First-principles data

hybrid DFT (HSE06) predicts that a Ga DB (N_3 back-bonds) with added H near the SiO2/GaN(1-100) interface (distance from interface 2 into the GaN: 0.7 Å) (remark: one site in one model; a lower structure may be missing; a form with H as a separate proton is probably lower; not checked against measurements) has a binding energy (positive if bound) relative to interstitial H 5.7 Å into the GaN (Fermi level at the VBM of GaN) of -2.54 eV.